Simulation summary

We ran r2SCAN+rVV10 on olivine-type Mg2SnSe4 and found that its formation energy is -1.02 eV/atom.
When Na6Ca3U2O12 (sodium calcium uranium oxide) in C2 is calculated with HSE06, the calculated band gap is 3.79 eV.
We ran HSE06 on LiIrF5 (lithium iridium fluoride) in C2/c and found that its calculated band gap is 2.31 eV.
When antifluorite Cu2Te is calculated with HSE06, the calculated least direct gap is 0.89 eV.